Computed values

## YZrF7 [P21, #4]
r2SCAN0 results
calculated electronic band gap: 9.77 eV

## W2C [Pbcn]
the Boltzmann equation for a metal (on r2SCAN's electron-phonon coupling, with PBEsol's spin-orbit correction) results
electron mean free path λ at room temperature (r2SCAN, with any SOC correction): 3.1 nm
phonon contribution to the electrical resistivity at room temperature at the r2SCAN level, with any spin-orbit coupling (SOC) correction included: 45.84 μΩ cm
r2SCAN square-wire resistivity ρ (w = 8 nm, T = 300 K, any SOC correction included): 51.7 μΩ cm
Drude momentum relaxation time of electrons at room temperature in r2SCAN, with any spin-orbit coupling correction included: 5.7 fs
ρ_max/ρ_min over directions (r2SCAN, SOC-corrected where applicable): 1.55
minimum over directions of the phonon-limited resistivity ρ at room temperature (r2SCAN, with SOC correction if any): 39.60 μΩ cm

## Mg2ZrIn3 [P4/mmm, #123]
DFT-r2SCAN results
ρ_calc: 6.02 g/cm3
decomposition energy ΔE_d (compound minus competing phases): 93 meV/atom
cohesive energy (E_coh): 2.92 eV/atom
density of states at the Fermi energy: 0.59 per eV per atom

## Ga2V3O8 [C2/c]
Boltzmann equation in the hybrid HSE06 results
remark: without scattering by spins
anisotropy factor κ_lat(max)/κ_lat(min) at room temperature from the BTE with the HSE06 hybrid functional: 1.60
κ_L along the lowest-κ direction at room temperature (HSE06, BTE): 14.57 W m⁻¹ K⁻¹
average lattice thermal conductivity at room temperature (HSE06): 19.8 W m⁻¹ K⁻¹

## Fe2Ni9Sb [P4/mmm, #123]
DFT-r2SCAN results
remark: the magnetic order is undecided
net magnetic moment μ: 0.00 Bohr magnetons per atom

## Cu2GaTe3 [Cc, #9]
DFT-r2SCAN results
volume per atom: 26.4 Å³ per atom

## ilmenite-type sodium bismuthate
DFT-r2SCAN results
shear modulus G: 32 GPa
modulus of elasticity: 82 GPa

## Sc2Ti2N3 [C2/m], (201) surface
DFT-r2SCAN results
E_surf: 1.64 J m-2